Simulation summary

crystal & symmetry & case & theory & result & experimental value \\
\hline
CoPt3Sb8 & R-3 & - & r2SCAN & theoretical density 10.08 g cm⁻³; energy above the lowest-energy combination of other phases 38 meV per atom; atomization energy per atom 3.90 eV atom⁻¹; Fermi-level density of states 0.30 per eV per atom & - \\
titanium copper phosphide Ti$_2$Cu$_3$P$_4$ & Pm, no. 6 & - & r2SCAN & theoretical density 4.98 g cm⁻³; energy above the lowest-energy combination of other phases 56 meV per atom; atomization energy per atom 4.45 eV atom⁻¹; Fermi-level density of states 0.25 per eV per atom & - \\
calcium palladium germanide Ca$_2$Pd$_3$Ge & R$\bar{3}$m, no. 166 & - & r2SCAN+rVV10 & theoretical density 7.09 g cm⁻³; energy above the lowest-energy combination of other phases -24 meV per atom; atomization energy per atom 4.44 eV atom⁻¹; Fermi-level density of states 0.26 per eV per atom & - \\
zirconium iridium silicide Zr$_5$Ir$_3$Si & P6$_3$/mcm, no. 193 & - & r2SCAN & theoretical density 10.47 g cm⁻³; energy above the lowest-energy combination of other phases 179 meV per atom; atomization energy per atom 6.80 eV atom⁻¹; Fermi-level density of states 0.83 per eV per atom & - \\
CuPS3 & P42/mnm & - & r2SCAN & theoretical density 2.42 g cm⁻³; energy above the lowest-energy combination of other phases 142 meV per atom; atomization energy per atom 3.39 eV atom⁻¹ & - \\
MgAs$_2$O$_6$ & P$\bar{3}$1m, no. 162 & - & PBEsol & theoretical density 4.95 g cm⁻³ & - \\
barium beryllium arsenide BaBe$_2$As$_2$ & I4/mmm, no. 139 & non-spin-polarized & PBE & theoretical density 5.10 g cm⁻³; atomization energy per atom 3.68 eV atom⁻¹ & - \\
beryllium nickel fluoride BeNiF$_6$ & P$\bar{1}$, no. 2 & - & r2SCAN & theoretical density 3.45 g cm⁻³; energy above the lowest-energy combination of other phases 20 meV per atom; atomization energy per atom 3.99 eV atom⁻¹ & - \\
Rh$_4$As$_2$P$_3$Te$_3$ & R3, no. 146 & - & r2SCAN & theoretical density 7.83 g cm⁻³; energy above the lowest-energy combination of other phases 72 meV per atom; atomization energy per atom 4.25 eV atom⁻¹; Fermi-level density of states 0.37 per eV per atom & - \\
Li$_{13}$MgO$_6$(PO$_4$) & P$\bar{4}$, no. 81 & - & r2SCAN & theoretical density 2.13 g cm⁻³; energy above the lowest-energy combination of other phases 135 meV per atom; atomization energy per atom 4.28 eV atom⁻¹ & - \\
Hf-Zr compound HfZr$_2$ & C2/m, no. 12 & - & r2SCAN & theoretical density 8.63 g cm⁻³; energy above the lowest-energy combination of other phases 40 meV per atom; atomization energy per atom 5.90 eV atom⁻¹; Fermi-level density of states 0.73 per eV per atom & - \\
Rb2Pt & Fm-3m & - & rev-vdW-DF2 & theoretical density 5.07 g cm⁻³ & - \\
PbHfGeTe$_4$ & P2$_1$/m, no. 11 & - & r2SCAN & theoretical density 6.70 g cm⁻³; energy above the lowest-energy combination of other phases 53 meV per atom; atomization energy per atom 3.70 eV atom⁻¹ & - \\
Y2RuPd & Fm-3m & - & PBE & theoretical density 7.74 g cm⁻³; energy above the lowest-energy combination of other phases 3 meV per atom; atomization energy per atom 5.32 eV atom⁻¹; Fermi-level density of states 0.45 per eV per atom & - \\
europium scandium fluoride EuScF$_5$ & Immm, no. 71 & - & r2SCAN & theoretical density 3.95 g cm⁻³; atomization energy per atom 5.65 eV atom⁻¹ & - \\
CoRhO2(OH)2 & Cm & no spin & r2SCAN+rVV10 & theoretical density 5.64 g cm⁻³; atomization energy per atom 4.49 eV atom⁻¹ & - \\
Cu-Ga compound CuGa & C2/m, no. 12 & - & r2SCAN & theoretical density 7.82 g cm⁻³; energy above the lowest-energy combination of other phases -10 meV per atom; atomization energy per atom 3.48 eV atom⁻¹; Fermi-level density of states 0.24 per eV per atom & - \\
brannerite-type cadmium metavanadate & - & - & r2SCAN+rVV10 & theoretical density 4.89 g cm⁻³; energy above the lowest-energy combination of other phases -25 meV per atom; atomization energy per atom 5.49 eV atom⁻¹ & density = 4280 kg/m³, or 4.28 g/cm³ \\
LiEr2NS2 & P-3m1 & - & r2SCAN & theoretical density 6.69 g cm⁻³; energy above the lowest-energy combination of other phases 97 meV per atom & - \\
cobalt aluminum oxide CoAlO$_3$ & R$\bar{3}$, no. 148 & - & r2SCAN & theoretical density 5.22 g cm⁻³; energy above the lowest-energy combination of other phases 49 meV per atom; atomization energy per atom 5.64 eV atom⁻¹ & - \\
calcium magnesium silicide & Pnma, no. 62 & - & r2SCAN & theoretical density 2.25 g cm⁻³; energy above the lowest-energy combination of other phases -80 meV per atom; atomization energy per atom 3.33 eV atom⁻¹ & - \\
YNbSi & P4/nmm & - & r2SCAN & theoretical density 5.57 g cm⁻³; energy above the lowest-energy combination of other phases -37 meV per atom; atomization energy per atom 5.79 eV atom⁻¹; Fermi-level density of states 0.35 per eV per atom & - \\
dysprosium palladium gold silicide DyPdAuSi$_2$ & I$\bar{4}$m2, no. 119 & - & r2SCAN & theoretical density 9.91 g cm⁻³; energy above the lowest-energy combination of other phases -16 meV per atom; Fermi-level density of states 0.29 per eV per atom & - \\
rubidium hafnium oxide Rb$_4$HfO$_4$ & P$\bar{1}$, no. 2 & - & r2SCAN & theoretical density 4.73 g cm⁻³; energy above the lowest-energy combination of other phases -73 meV per atom; atomization energy per atom 4.53 eV atom⁻¹ & - \\